Calculated properties

When a Mn-on-Cu substitution in CuS$_{2}$ in Pa-3 (substitution level 1/8) is calculated with LDA, the DOS within ~0.4 eV of E$_{F}$ is 0.537 states/eV per atom, the spin polarization near the Fermi level is -10.52 %, the net spin magnetic moment per cell is 1.938 μB and the maximum site-projected spin moment is 1.799 μB.

We ran PBE0@PBE on a 2D form of Bi$_{4}$S$_{3}$Se$_{3}$ in C2/m (N = 2 layers) and found that its electron affinity (EA) is 4.76 eV.

When the (11-20) surface plane of wurtzite GaSb in P6$_{3}$mc (thickness t = 4.3 Å) is calculated with PET-OMat-S (machine-learned potential), the surface energy is 0.36 J m⁻².

We ran HSE06@PBE on the (010) surface plane of GaAlS$_{3}$ in C2/m (thickness t = 5.4 Å) (remark: doubtful: the cells may differ in a second way, such as a distortion that only some of them made, so their differences needn't come from the stated change) and found that its calculated smallest direct gap is 2.971 eV.

We ran WC on the (001) surface plane of niningerite (MgS) (thickness t = 7.8 Å) (remark: doubtful: it includes the strain energy of another functional's geometry) and found that its surface energy is 0.50 J m⁻².

We ran vdW-DF2 on the neutral W vacancy in WTiS$_{2}$Te$_{2}$ in P-6m2 (24-atom simulation cell, with respect to the elemental phases) (remark: doubtful: it includes the strain energy of another functional's geometry) and found that its formation energy is 4.26 eV.

We ran MACE-MPA-0 (machine-learned potential) on the neutral As vacancy in MgCuAs in P4/nmm (24-atom simulation cell, with respect to the elemental phases) and found that its formation energy is 1.87 eV.

We ran r²SCAN+rVV10 on a 2D form of Janus SnSSe (N = 3 layers) and found that its calculated smallest direct gap is 1.307 eV.

We ran rigid-ion Morse (force field) on anatase-type ZrO$_{2}$ and found that its bulk modulus is 201 GPa. In the lab, ZrO2 (phase not stated) shows a bulk modulus of 212 GPa.

We ran LDA on NaLiTaNbO$_{6}$ in R3 and found that its directional harmonic mean hole mass ⟨1/m$_{h}$*⟩⁻¹ is 2.491 mₑ and its E$_{mix}$ (ref. NaLiNb$_{2}$O$_{6}$ and NaLiTa$_{2}$O$_{6}$, both R3) is 1.242 meV/atom.

When Si$_{5}$C in Imm2 is calculated with PBEsol, the unit-cell parameter a is 3.541 Å, the lattice constant b is 10.82 Å and the unit-cell parameter c is 5.092 Å.

When a 2D form of TlInI$_{2}$ is calculated with PBE (remark: doubtful), the valence band maximum below the vacuum level is 4.94 eV.

When the (100) surface plane of rutile VO$_{2}$ in P4$_{2}$/mnm (thickness t = 11.3 Å) is calculated with PET-OMat-S (machine-learned potential), the surface energy is 1.02 J m⁻².

When a Te-on-Sb substitution (4-fold site) in clinocervantite (SbO$_{2}$) (substitution level 1/12) is calculated with PET-OMat-S (machine-learned potential), the substitutional energy is 1.68 eV.

When cubic AlAs is calculated with PBE, the static dielectric constant is 11.6. Measurements on it find a static permittivity of 10 (zincblende).

When a 2D form of MoSeS in C2/m (N = 2 layers) is calculated with PBE+D3(BJ), the cleavage energy E$_{cl}$ is 0.56 J m⁻².

We ran RPBE on the (001) surface of rock-salt HfN in Fm-3m (13.5 Å film) and found that its work function φ is 2.08 eV. Experimentally, HfN (Fm-3m) has a work function of 3.7 eV.

We ran PBEsol+D3(BJ) on the (001) surface plane of orthorhombic SrSnO$_{3}$ in Pnma (thickness t = 8.7 Å) and found that its calculated band gap is 1.15 eV. In experiments on bulk SrSnO3 (perovskite, Pnma), the optical gap is 4.06 eV.

We ran MACE-MPA-0 (machine-learned potential) on a neutral Al-on-Ag antisite defect (next to 4 Ag and 8 Al) in Ag$_{3}$Al$_{5}$ in Amm2 (Al-rich environment, 32 atoms per supercell) and found that its formation energy is 0.13 eV.

We ran PBEsol on the (010) surface plane of RbKCu$_{2}$O$_{4}$ in Amm2 (thickness t = 7.0 Å) and found that its valence band maximum below the vacuum level is 3.78 eV.

When the (11-20) surface of InAlAsSb in R3m (4.4 Å film) is calculated with PBE, the average nearest-neighbour interatomic distance is 2.554 Å, the slab thickness between the outermost nuclei is 3.197 Å and the minimum interatomic distance is 2.429 Å.

When a neutral Se vacancy in Ga4TeSeS2 in P3m1 (32-atom cell) is calculated with PBE+D3(BJ), the mean radial shift ⟨Δr⟩ of the defect's first neighbours (negative if inward) is -0.192 Å and the largest displacement magnitude among host-lattice atoms is 0.197 Å.

We ran PBEsol on a Ni-on-Fe substitution in B2 FeCo (substitution level 1/16) and found that its substitutional energy is 0.15 eV.

We ran PBE on the (11-20) surface plane of HfSiC$_{2}$ in P3m1 (thickness t = 8.2 Å) and found that its electron affinity (EA) is 2.89 eV.

We ran PBEsol on the (11-20) surface plane of MoRu in P-6m2 (thickness t = 4.1 Å) and found that its surface energy is 2.99 J m⁻².

When CoNi$_{3}$Si$_{8}$ in Pmmm is calculated with PBE, the DOS within ~0.4 eV of E$_{F}$ is 0.204 states/eV per atom.

When the (110) surface plane of Sr$_{2}$SeS in P4/mmm (thickness t = 9.3 Å) is calculated with r²SCAN, the surface energy is 0.42 J m⁻².

We ran LDA on β-TiCl3 in P63/mcm (remark: doubtful) and found that its DOS within ~0.4 eV of E$_{F}$ is 0.506 states/eV per atom.

When the neutral S vacancy (next to 3 Mo) in WMoS$_{2}$Te$_{2}$ in P3m1 (24-atom simulation cell, with respect to the elemental phases) is calculated with SevenNet-l3i5 (machine-learned potential) (remark: doubtful: it includes the strain energy of another functional's geometry), the formation energy is 2.92 eV.

When a sheet of ZrSnSe4 in C2/m (1 layer) is calculated with PET-OMAD-S (machine-learned potential) (remark: doubtful: it includes the strain energy of another functional's geometry), the E$_{form}$ is -0.78 eV/atom.

We ran WC on Li$_{3}$TlTe$_{2}$Se in P4/mmm (remark: doubtful: it includes the strain energy of another functional's geometry) and found that its E$_{mix}$ (ref. Li$_{3}$TlTe$_{3}$ and Li$_{3}$TlSe$_{3}$, both Pm-3m) is 19.08 meV/atom.

When Pd$_{3}$PtGe$_{2}$Si$_{2}$ in Pm is calculated with PBEsol, the mean interatomic distance between palladium and its 10 nearest neighbouring atoms is 2.692 Å and the mean interatomic distance between platinum and its 10 nearest neighbouring atoms is 2.694 Å.